We ran SG4 on tetragonal Hf₂As (space group I4/mmm) and found that its DOS within ~0.4 eV of EF is 0.544 states/eV per atom.

We ran rev-vdW-DF2 on orthorhombic GaSeF (space group Pnnm) and found that its harmonic mean of the directional hole effective masses is 0.785 m₀.

We ran r2SCAN+D3(BJ) on a sheet of orthorhombic LuScS₂Br₂ (space group Pmm2) (1 layer) and found that its calculated min. direct gap is 2.673 eV.

We ran DFT (PBEsol) on P substituting for Sb (5-fold site) in LaCu2Sb2 (space group Cmme) (1 in 12) and found that its ΔE_sub is -0.60 eV.

We ran r2SCAN meta-GGA on fergusonite yttrium orthoniobate (space group C2/c) and found that its formation enthalpy is -3.53 eV/atom.

When Re replacing Mo (Re_Mo) (next to 8 Mo and 4 Ni) in tetragonal Mo₆PtNi (space group P4/mmm) (1 in 24) is calculated with r2SCAN meta-GGA, the DOS within ~0.4 eV of EF is 0.809 states/eV per atom.

When neutral antisite Pt on the Pd sublattice (Pt_Pd) (11-fold site) in hexagonal Pt₂Pd₇ (space group P6̄2m) (27-atom cell) is calculated with r2SCAN+SOC, the DOS within ~0.4 eV of EF is 1.548 states/eV per atom.

When Sn replacing As (Sn_As) (site 3 of 5) in monoclinic Ga₆PAs₅ (space group Pm) (1 in 10) is calculated with DFT (PBEsol) (remark: doubtful), the total magnetic moment per cell is 0.345 μ_B and the highest spin moment of any atom is 0.071 μ_B.

When a (11-20) film of MgZn₂P₂ (about 8 Å thick (on the ordered crystal's own axes), with Cu for the outermost Zn) is calculated with DFT (PBEsol), the work function φ is 4.90 eV.

When the (110) surface plane of tetragonal CaInN (space group P4/nmm) (10.2 Å film) is calculated with optB88-vdW (remark: doubtful: it includes the strain energy of another functional's geometry), the surface energy is 0.55 J/m².

When Zr5Zn4Ga (space group P4/mmm) is calculated with HSE06 hybrid DFT (remark: doubtful: it includes the strain energy of another functional's geometry), the formation enthalpy is -0.31 eV/atom.

When orthorhombic ZrNb₂Mo₂ (space group Cmcm) is calculated with r2SCAN+rVV10, the DOS within ~0.2 eV of EF is 1.090 states/eV per atom.